PBE0-D3(BJ)/SMD//B3LYP-D4 predicts that the aqueous cleavage of the Si-O bond of SiF3-OSiH3 (a cluster model of SiO2) by HF (6 further explicit waters, etchant at 1 mol/L, associative path) (remark: this method missed its lab check; in ωB97M-V/SMD it lies below a neighboring minimum, so is no barrier from that side) has a free energy of the H-transfer transition state TS3 relative to the isolated reactants at 25 °C of 0.6 kJ mol⁻¹.
r2SCAN-D4/SMD//B3LYP-D4 predicts that the aqueous oxidation of the Si-Si bond of SiF3-SiH2CH3 (a cluster model of carbon-doped silicon) by HO2⁻ (3 additional explicit water molecules, 1 M etchant, stepwise oxidation) (remark: this method missed its lab check; another path, with a much lower barrier, may be taken instead) has an overall free-energy barrier ΔG‡ (25 °C, largest climb from the reactants or any earlier minimum) of 19.1 kJ mol⁻¹ and a log₁₀(k_TST/s⁻¹) per bond (25 °C, [etchant] = 1 M) of 9.4.
HSE06 on r2SCAN geometries predicts that an In atom (bonded to 5 O at 2.09 to 2.28 Å) in a-InZnO (In:Zn = 1:3) (no defects, quench #5) (remark: such values missed their lab check, which had only other elements; a learned potential made the glass) has a quadrupole coupling constant C_Q of ¹¹⁵In of 177 MHz.
BEEF-vdW on rescaled rev-vdW-DF2 geometries predicts that inward diffusion of N at the ferromagnetic Ni(111) surface (the most weakly bound atom of an adsorbed layer of 4.2 N atoms/nm² (2 per cell), with the others left on the surface, from its most stable site up to 2.15 Å deep to that 2.15 to 4.3 Å deep) (remark: not checked against measurements; not the effective barrier, as the route passes a lower minimum that would trap the atom) has an energy of the saddle point relative to the starting site, without zero-point energy of 1.81 eV.
PBEsol on HSE06 geometries predicts that the gallium-vacancy pair (Ga_Al–V_N) in w-aluminium nitride (0 charge state, S = 1/2, symmetry close to C1) has a total spin population on the Al atoms of 0.43 electrons, a total spin population on the Ga atoms of 0.24 electrons and a total spin population on the N atoms of 0.32 electrons.
rev-vdW-DF2 gives the band of the antisymmetric C-H stretch of CH3 bonded to three Mo (the lower in wavenumber of 2 such; one mode per cell) at the reacting site after the step NMe2* → NMe* + CH3* (earlier: NMe2 is adsorbed alone) on clean Mo(110) surface (supercell cross-section 1.1 nm²) (remark: the product may have lower forms) a mean internuclear distance r of the bonds taking part in the stretch of 1.131 angstrom.
r2SCAN+rVV10 gives zb-AlN:Mg,Sn with Mg on 8.33% and Sn on 8.33% of cation sites (cell and ions relaxed to zero stress, single Al40Mg4Sn4N48 SQS cell) an effective coordination number of Al of 4.0, a mean Al bond length of 1.896 angstrom, an effective coordination number of Sn of 4.0, a mean Sn bond length of 2.046 angstrom, an effective coordination number of Mg of 4.0 and a mean Mg bond length of 2.044 angstrom.
r2SCAN+rVV10 gives an unsupported (010) nanosheet comprising 6 cationic layers of orthorhombic Pca21-Hf0.5Zr0.5O2 (polar axis c, Hf and Zr in alternate planes, 2×1 cell, bare, doped with 2 N for O and 1 O vacancy per 53 Å² cell, dopants in the outermost cation layer) (remark: not checked against measurements) a solution energy with NH3 consumed and H2O released of 2.702 eV per N and a vacuum-level step change ΔΔE_vac (doped minus undoped, dopant side minus opposite side) of -0.66 eV.
HSE06 (relaxed in HSE06) predicts that O_i in a-In-Zn-O (In:Zn = 2:1) (at a site where it rests at charge 0 as a peroxide ion, with O bonded to In at 2.16 Å, In at 2.36 Å, In at 2.43 Å, In at 2.57 Å, and O bonded to In at 2.20 Å, In at 2.31 Å) (remark: a learned potential made the glass; not checked against measurements, and a related check on crystals missed; one site in one model; includes a lasting rearrangement of the glass; a lower form of another sort isn't counted) has an effective electron–electron correlation energy U of -0.95 eV.
PBEsol on HSE06 geometries gives an O vacancy (charge 0; 3.9 Å into the amorphous SiO2 from the interface at the Si face (0001) of 4H-SiC; nearest its centre are Si at 1.5 Å, Si at 1.6 Å and O at 2.5 Å) in a stack of nitrided SiO2 layer on the basal faces of 4H-SiC (remark: atoms' shifts narrowly missed their lab check; one small model of the interface) an initial-state Si 2p binding energy shift due to the defect, for a single atom 3.9 Å from the defect centre of -0.01 eV and a mean defect-induced chemical shift of the silicon 2p binding energy (initial state, 2 atoms at 4.1 Å from the defect centre) of 0.01 eV.
rev-vdW-DF2 predicts that an ordered monolayer of the phosphonic acid C6H7O3P (R-PO(OH)2 → RPO3* + H2, R = phenyl) on bare Ag(111) surface (3.47 molecules/nm², 1 per cell) (remark: this kind of calculation missed its lab check; such changes were mostly too negative) has a work function shift relative to the uncoated surface of -0.03 eV.
HSE06 on r2SCAN geometries predicts that an H atom (neighbours Zn at 1.72 Å (which has 3 O), Zn at 1.73 Å (3 O); nearest O at 2.54 and 2.77 Å) at an O vacancy holding one H (charge 0; as H on metal; the missing O was bonded to 1 In, 1 Ga and 2 Zn; nearest metals Ga at 1.8 Å, Zn at 1.9 Å, Zn at 2.2 Å, In at 2.4 Å and Zn at 3.4 Å) in melt-quenched amorphous InGaZnO4 (quench rate 270 K/ps) (remark: not checked against measurements; a learned potential made the glass; it may ionize in a larger cell; this form is never the stable one in HSE06) has a ¹H a_iso of 97 MHz, a principal ¹H hyperfine coupling constant of least magnitude of 93.0 MHz, a principal hyperfine parameter A_ii of ¹H (second largest in magnitude) of 95.0 MHz and a strongest principal hyperfine coupling to the hydrogen-1 nucleus of 104 MHz.